Simulation summary

Sn2SiGeSe8, freestanding sheet | PW91 | electron affinity 5.64 eV
HfZrSe4, sheet | PBE | electron affinity 5.06 eV
PbSnO2 (lead tin oxide), freestanding sheet, +1.5% uniaxial strain along the shortest lattice vector | HSE06 (remark: doubtful) | electron affinity 3.01 eV
WMoS4, sheet | PBEsol | electron affinity 4.01 eV
WSeTe, freestanding sheet | PBE (remark: doubtful) | electron affinity 3.24 eV
B2PN, sheet, -1.5% biaxial strain in its plane | PBEsol | electron affinity 3.16 eV
CdTeMoO6, freestanding sheet | PBE0@PBE | electron affinity 3.89 eV
indium monosulfide (InS), freestanding sheet, lattice parameters set to InSe values | LDA | electron affinity 5.48 eV
germanium monosulfide (GeS), freestanding sheet, uniaxial strain ε_yy = -1.2%, y in-plane and ⊥ shortest lattice vector | PBE | electron affinity 3.17 eV
TaNbSe2S2I4, sheet, +3% uniaxial strain in its plane, at right angles to a shortest lattice vector | r²SCAN+rVV10 | electron affinity 3.73 eV
CaH4CdO4, freestanding sheet | r²SCAN | electron affinity 1.39 eV
BiSbSeTe2, freestanding sheet | HSE06@PBE | electron affinity 4.16 eV
PbSb2Te4, freestanding sheet | r²SCAN | electron affinity 4.25 eV
aluminum antimonide (AlSb), freestanding sheet | PBE | electron affinity 4.40 eV
PtTe2, sheet | HSEsol | electron affinity 4.13 eV
zirconium(IV) sulfide (ZrS2), freestanding sheet | PBEsol | electron affinity 5.35 eV